Compound & Space group & Case & Method & Remark & Result \\
\hline
Ti3AlC2 (titanium aluminium carbide 312) & No. 194 & titanium-site vanadium (3-fold site), on 1 of 24 sublattice sites & r2SCAN+rVV10 & - & energy of substitution 0.43 eV \\
Mg4SiGe & No. 123 & (101)-oriented surface, 7.2 Å thick film & DFT-LDA & - & electron affinity 2.95 eV \\
InN (indium mononitride) & No. 216 & (110)-oriented surface, 10.6 Å thick film & GGA-PBE & - & VBM depth below vacuum 5.21 eV \\
Na3VO4 & I-42m & Sn substituting for V, under +2.4% of biaxial strain in the (001) plane, 1 in 4 & GGA-PBEsol & - & unit cell dimension a 5.119 Å; lattice parameter c 9.416 Å; mean distance between the dopant and its 4 nearest neighbours 1.963 Å; change in average atomic volume 2.722 % \\
NiCuAl2 & No. 123 & (110)-oriented surface, 6.2 Å thick film & optB86b-vdW & - & electronic density of states near the Fermi level (within about 0.2 eV) 0.430 states/eV per atom \\
Sb2S3 (antimony(III) sulfide) & No. 166 & nanosheet, 2-layer-thick film & r2SCAN+D4 & - & electron affinity 5.01 eV \\
Al2MnCu & No. 123 & (110)-oriented surface, 7.9 Å thick film & DFT-LDA & - & electronic density of states near the Fermi level (within about 0.2 eV) 0.577 states/eV per atom; near-EF spin polarization -16.28 %; highest spin moment of any atom 3.277 Bohr magnetons \\
GeSb2Se2Te2 & - & sheet & HSE & doubtful & electron affinity 5.59 eV \\